Calculations on N trapped at a vacancy of Ru in RuO2 [P42/mnm] with r²SCAN (remark: not checked against measurements; run without spin, though r2SCAN would give the crystal moments) yield a log10 of the vacancies per host atom needed to trap half of the N (100 °C) of -36.5, a log10 of the vacancies per host atom needed to trap half of the N (400 °C) of -20.1 and a log10 of the vacancies per host atom needed to trap half of the N (800 °C) of -12.5.